DFT results

| formula | space group | system | theory | remark | result | experiment |
|---|---|---|---|---|---|---|
| S | P2_1/c | at 1.5 GPa | HSE06+D3 | - | calculated bandgap energy 3.25 eV | S (Fddd) at ambient pressure: band gap 2.5 eV |
| Nb5Mn | P4/mmm | +2% uniaxial strain along [100] | LDA | - | DOS near EF (about ±0.2 eV) 0.977 states/eV per atom | - |
| Br6 Ca1 Rb1 Sb1 | P312 | - | r²SCAN | - | enthalpy of formation -1.65 eV per atom | - |
| LuFeNO | P4/mmm | spins up-up-down-down | AM05 | - | total magnetic moment per atom 0.00 Bohr magnetons per atom | - |
| rhombohedral BiAlO3 | - | +1% biaxial strain in the (11-20) plane | HSE06 | - | V/N 11.3 A^3/atom | - |
| Si2Ge3 | R3m | at 1.5 GPa | HSE06 | - | volume change -1.718 % | - |
| Po1 S1 Zr1 | Pnma | - | vdW-DF2 | - | calculated bandgap energy 0.00 eV | - |
| VMnIrAu | Pmmm | - | PBEsol | doubtful | calculated density 14.74 g cm⁻³; mean NN distance 2.674 Å; a 3.766 Å; b 3.797 Å; lattice constant c 3.900 Å; ⟨dNN⟩ (Au site, 12-fold coordination) 2.702 Å | - |
| strontium aluminum tin germanide (Sr3Al2SnGe) | Imm2 | - | PET-OMat-S (machine-learned potential) | - | softest optical mode frequency at q = 0 (negative if unstable) 54.17 cm⁻¹ | - |
| Re2 S5 Te3 W2 | P3m1 | +2% biaxial strain in the (0001) plane | r2SCAN+D3(BJ) | - | a 3.299 Å; lattice constant c 26.14 Å; calculated density 8.647 g cm⁻³; mean NN distance 2.516 Å; minimum first-shell distance around Te 2.698 Å; distance from tellurium to the furthest atom in its first coordination sphere 2.765 Å | - |
| PbCd3SeTe3 | Pmm2 | +1% biaxial strain in the (001) plane | HLE17 | - | calculated bandgap energy 1.62 eV | - |
| strontium scandium indium germanide (SrSc2InGe) | I4mm | - | PBEsol | - | DOS near EF (about ±0.2 eV) 1.116 states/eV per atom | - |
| 36H-SiC | - | +6.75% shear strain between [0001] and [11-20] | PBEsol | - | electron effective mass m* 0.55 m0 | unstrained SiC (α, wurtzite, P63mc): electron mass 0.6 m_e |
| Cd3 S3 Te1 Zn1 | P3m1 | +2% uniaxial strain along [11-20], other dimensions held | r²SCAN | - | strain energy Es 1.983 meV per atom; uniaxial stress (tension positive) 1.474 GPa | - |
| Ti5Ga2 intermetallic | C2/m | - | r²SCAN | - | V/N 16.2 A^3/atom | - |
| CaVMnP2 | I-4m2 | - | rVV10 | doubtful: it relaxed to a cell whose proportions differ from the given one's by over 8% | V/N 17.0 A^3/atom | - |
| C6H4BBrO2 | C2/c | -1.5% biaxial strain in the (001) plane | TASK | - | electron effective mass m* 2.33 m0 | - |
| Fe3Co4Pd | Pm | - | PET-OMat-S (machine-learned potential) | without LO-TO splitting | highest Γ-point phonon frequency 297 cm⁻¹ | - |
| lanthanum palladium oxide (La4PdO7) | C2/m | -1.5% uniaxial strain along [100] | r²SCAN | - | distance from oxygen to the furthest atom in its first coordination sphere 2.482 Å; mean transverse strain ε_trans 0.611 % | - |
| B2 FeAl | - | +1.6% biaxial strain in the (111) plane, other dimensions held | PBEsol | - | total magnetic moment per atom 0.36 Bohr magnetons per atom | - |
| ZrPt2Sn intermetallic | P4_2/mmc | - | PBEsol | without LO-TO splitting | highest Γ-point phonon frequency 244 cm⁻¹ | - |
| barium bismuth arsenide (Ba3BiAs4) | Immm | +2.25% uniaxial strain along [001] | rVV10 | - | strain energy Es 2.296 meV per atom; uniaxial stress (tension positive) 0.957 GPa | - |
| Sr2UCu2S5 | C2/m | +1% uniaxial strain along [001] | MACE-MPA-0 (machine-learned potential) | - | V/N 22.0 A^3/atom | - |
| BaAgGa2 | Cmcm | - | PET-OMAD-S (machine-learned potential) | - | V/N 24.1 A^3/atom | - |
| As1 Mg2 P3 Pb2 | C2 | on the lattice of Mg2Sn2P3As | HSE06 | - | calculated direct band gap 1.121 eV; Voigt–Reuss–Hill shear modulus 24.05 GPa; Young's modulus (Voigt–Reuss–Hill average) 64.38 GPa; Poisson's ratio (Voigt–Reuss–Hill average) 0.339; longitudinal sound velocity vl (polycrystalline) 4.386 km/s; shear sound speed (polycrystalline) 2.167 km/s | - |
| ruthenium cobalt silicide (Ru2CoSi) | F-43m | - | r²SCAN | doubtful: the cell is unstable against strain in DFT | bulk modulus B 233 GPa | - |
| Mg3 S4 Se2 Zn3 | P3m1 | - | HSE06 | - | calculated direct band gap 3.078 eV; directionally averaged hole effective mass (harmonic mean) 0.485 m0 | - |
| As2 Se3 | C2/m | -1% uniaxial strain along [010] | r2SCAN+D3(BJ) | - | strain energy Es 0.727 meV per atom; uniaxial stress (tension positive) -0.964 GPa | - |
| ScAlGe | Cmcm | - | PBEsol | - | DOS near EF (about ±0.2 eV) 0.306 states/eV per atom | - |
| C7H7IN2Se | P-1 | at 2 GPa | HSE06+D3 | - | calculated bandgap energy 3.70 eV | - |
| Cl1 H1 S1 Ti1 | R3m | +0.8% biaxial strain in the (0001) plane | HSE06+D3 | - | calculated bandgap energy 2.11 eV | - |
| Ge1 Si13 | Cm | +1.6% uniaxial strain along [010] | GFN1-xTB (tight binding) | doubtful: the gap is so narrow that the bands may be inverted | directionally averaged hole effective mass (harmonic mean) 0.290 m0 | - |